DFT results

formula & space group & system & experimental value & functional & remark & result \\
\hline
KLi2Sb & R-3m & - & - & HSE06 & - & E$_{f}$ -0.6 eV/atom \\
Sc$_{3}$Zn$_{4}$Si$_{2}$ & P$\bar{6}$2m & - & - & r2SCAN & - & ρ$_{ph}$(300 K) in the ab plane 36.24 μΩ cm; c-axis ρ$_{e}$-ph at 300 K 36.56 μΩ cm; λ 0.246; mean free path of electrons at 300 K 8.190 nm \\
TaMo5 & Cmmm & - & - & HSE06 & without LO-TO splitting & maximum zone-center phonon frequency (no LO-TO splitting) 287 1/cm \\
Pb$_{4}$CdSTe$_{4}$ & R$\bar{3}$m & - & - & r2SCAN & - & theoretical electronic band gap 0.7 eV \\
K$_{2}$Ga$_{2}$S$_{3}$Te & P3m1 & at 1 GPa & - & r²SCAN+D3(BJ) & - & near-Fermi-level density of states (DOS, window half-width ≈ 0.2 eV) 0.481 states/eV per atom \\
ilmenite-type sodium niobate & R$\bar{3}$ & -2% biaxial strain in the (0001) plane & - & r2SCAN & - & strain component in the direction normal to (0001) 1.348 % \\
Sr$_{2}$H$_{4}$SeS$_{3}$ & Cm & -3% uniaxial strain along [001] & - & HSE06+D3(BJ) & - & theoretical smallest direct gap 4.402 eV; E(ε) − E(0) 1.164 meV/atom; uniaxial stress (tension positive) -0.523 GPa \\
BaSrSn & P4/nmm & - & - & MS0 & - & V/N 43 Å³ per atom \\
BaSrCa$_{2}$Sb$_{2}$O & I4mm & - & - & HSE06 & - & lowest zone-center optical phonon frequency (negative if imaginary) 65.48 1/cm \\
CaTiPt$_{2}$Al & I$\bar{4}$m2 & - & - & PBEsol & - & lowest zone-center optical phonon frequency (negative if imaginary) 104.9 1/cm \\
MgHgTe2 & P3m1 & - & - & HSE06 & - & V/N 35 Å³ per atom \\
rutile tin dioxide & - & +0.75% biaxial strain in the (100) plane & unstrained SnO2 (P42/mnm): band gap = 3.47 eV (298 K) & OFR2 & - & theoretical electronic band gap 1.0 eV \\
Rb$_{3}$AsSe$_{4}$ & I$\bar{4}$3m & - & - & LDA & - & theoretical electronic band gap 1.1 eV \\
CaMg3H4As4 & P2 & - & - & PBEsol+D3(BJ) & without LO-TO splitting & maximum zone-center phonon frequency (no LO-TO splitting) 1956 1/cm \\
ZrVSe$_{3}$Te & P3m1 & - & - & rVV10 & - & E$_{f}$ -0.9 eV/atom \\
TiVBr$_{6}$ & P$\bar{3}$1m & on the lattice of HfVBr6 & - & revTPSS & - & magnetic moment per atom 0.0 μB/atom \\